[HSE06 ΔSCF on r²SCAN+rVV10 geometries] aminated m-HfO2(001) surface with bridging NH2 and bridging OH coverages of 3.8 and 3.8 nm⁻², respectively, F atom (in F5W; bonded to W, and to Hf of the surface) of reacted WF6 (split into F5H2NW (with NH2 from the slab, on Hf and O) and F (on Hf)), coverage 0.95 per nm² (remark: not checked against measurements; the surface is metastable, as it has a lower form; other products may be lower): F 1s binding energy minus that of F bonded to W in gaseous WF6 = -4.19 eV
[ωB97X-D3(BJ)] the transition state of the gas-phase protolysis Ta(CH3)(OH)2Cl2 + H2O → Ta(OH)3Cl2 + CH4, singlet path: r_H–C (forming bond) = 1.42 angstrom, Mayer bond order of the forming H-C bond = 0.39
[HSE06 ΔSCF] amorphous SiO2 film on amorphous InGaZnO4, In atom (bonded to 5 O at 1.97 to 2.34 Å; 3.1 Å from the defect's centre; 0.4 Å into the amorphous SiO2 from the interface) at an O vacancy with added H and F (charge +2; 0.3 Å into the amorphous InGaZnO4 from the interface) in a stack (remark: atoms' shifts narrowly missed their lab check; one small model of the interface; includes a wider rearrangement of the stack; includes this model's interface dipole): EB − ⟨EB⟩ for In 3d (average taken inside the amorphous InGaZnO4 without the defect) = 0.90 eV
[r²SCAN on r²SCAN+rVV10 geometries] bare anatase TiO2(101), C atom (bonded to 3 H and Si; one of 2 alike) of intact adsorbed SiMe2(NMe2)2, coverage 0.86 per nm²: initial-state Bader charge of C (no core hole) = -0.73 e, net Bader charge of the core-ionized carbon atom, core-hole charge included = -1.41 e, change in adsorbate Bader electron population from the ground state to the core-hole state (overestimates electron transfer) = 0.10, range of initial-state C 1s core-level shifts among like atoms (max − min) = 0.29 eV
[detailed balance with unit sticking on r²SCAN+rVV10//rev-vdW-DF2] W(C6H6)2(ads) on Si-terminated WSi2(112), tetragonal phase (remark: the same calculation in rev-vdW-DF2 missed its lab check on binding energies): log₁₀ of the desorption rate coefficient in s⁻¹ at 200 °C = 3.8
[rev-vdW-DF2] bond scission of adsorbed C2H5 that gives CH3CH* and H* on rhodium (100) (remark: not checked against measurements): surface reaction energy ΔE, each adsorbate in its own cell = -0.32 eV
[harmonic transition-state theory on r²SCAN+rVV10//rev-vdW-DF2] the reaction Ir(C2H4)* → Ir* + C2H4* on Ir(111) precovered with 5.8 N per nm², 1.03 nm² cell (remark: the same calculation in rev-vdW-DF2 missed its lab check on clean surfaces' barriers; the surface itself rearranges; only an estimate, as no saddle converged): log10 k_fwd (s⁻¹) at 200 °C = -11.4, log10 k_fwd (s⁻¹) at 300 °C = -7.4, log10 k_fwd (s⁻¹) at 400 °C = -4.6, log10 kb (s⁻¹ per site, unit coverages) at 300 °C = -1.1
[hybrid DFT (HSE06)] 4H-SiC (P63mc), Be on Si's site next to P on Si's site, in its lowest form at each charge (remark: not checked against measurements): Fermi level above EV at which the stable charge state changes between 0 and -1, for a hydrostatic volume change of -1.5% = 0.764 eV, Fermi level above EV at which the stable charge state changes between 0 and -1, for a hydrostatic volume change of +1.5% = 0.794 eV, defect level E(0/-1) − Ev, (001) biaxial strain of -2% = 0.715 eV, defect level E(0/-1) − Ev, (001) biaxial strain of +2% = 0.722 eV, thermodynamic transition level (0/-1) relative to the valence band maximum, uniaxial stress along [100] giving -1% strain, energetically preferred orientation = 0.724 eV, thermodynamic transition level (0/-1) relative to the valence band maximum, uniaxial stress along [100] giving +1% strain, energetically preferred orientation = 0.755 eV
[hybrid DFT (HSE06)] silicon monovacancy near the interface of HfSiO4 with the (001) face of silicon, 3.1 Å into the Si from interface 1, the upper (001) face of Si against HfSiO4, at a site bonded to 4 Si (remark: one site in one model; the defect moves or rebonds away from this site): integrated spin density in charge state 0 = 0.00 Bohr magnetons, closest Si–Si distance across the vacancy at charge 0 = 2.37 angstrom
[rev-vdW-DF2//r²SCAN+rVV10] CoSi2(111) with Si–Co–Si trilayer termination and 0.9 Br atoms nm⁻² adsorbed on the initially clean surface, reaction HBr(g) → Br(surface) + 1/2 H2(g), 1.10 nm² cell (remark: not checked against measurements): mean ΔE_rxn from zero up to this coverage = -1.18 eV
[rev-vdW-DF2] surface-bound C atom on a slab of TiSi(210) with Si and Ti in the top layer, axes b < c < a, 1.0 C atoms/nm², most stable site: maximum host-atom displacement Δr_max = 0.83 angstrom, host strain energy E_strain = 1.45 eV
[PBEsol on r²SCAN geometries] HfB2 (P6/mmm), Re migration by the vacancy mechanism, on Hf's site, paired with a vacancy of Hf (remark: not checked against measurements; may not be converged with the cell's size): vacancy–solute binding energy, positive for attraction = 0.82 eV
[HSE06 on r²SCAN geometries] amorphous In-Ga mixed oxide with a molar In-to-Ga ratio of 1:2, Ga atom (bonded to 5 O; 2.48 Å from the defect) at interstitial H (charge +1; as a hydroxyl; nearest metals Ga at 2.5 Å, In at 2.9 Å, In at 2.9 Å, Ga at 3.0 Å and Ga at 3.2 Å) (remark: such values missed their lab check; a learned potential made the glass; the structure isn't a minimum in HSE06): gallium-71 quadrupolar coupling C_Q = -17.8 MHz
[DD-r²SCAN] aluminum nitride (AlN), palladium incorporated on the aluminum sublattice, net spin 3 μB at charge 0 and 2 μB at charge -1: (0/−) defect level above the top of the valence band = 2.96 eV, (0/−) defect level below the bottom of the conduction band = 3.69 eV
[hybrid DFT (HSE06)] ordered Hf0.5Zr0.5O2 (Pc, monoclinic), complex formed by aluminum incorporated on the hafnium sublattice and fluorine incorporated on the oxygen sublattice, polar orthorhombic phase, Hf and Zr in alternate (001) planes, charge -1, spin 1/2, on the O site with 2 Hf and 1 Zr at a mean 2.11 Å, about C1 symmetry, nucleus: Al with 5 O at 1.89 to 2.00 Å and 1 F at 1.93 Å, part of the defect, 4.05 Å from the atom with the most spin (remark: the isotropic part lacks core polarization): isotropic component of the aluminum-27 hyperfine interaction = 0.87 MHz, ²⁷Al anisotropic hyperfine constant b (A∥ = a + 2b) = 0.23 MHz
[RPBE ΔSCF on r²SCAN+rVV10 geometries] bare Ru(0001), B atom (bonded to 3 C, and to 3 Ru of the surface) of intact adsorbed BMe3, coverage 0.99 per nm² (remark: its lab check passed, but had no case like this): binding energy of the B 1s photoemission line (zero at the Fermi level, calibrated using one measured line) = 189.01 eV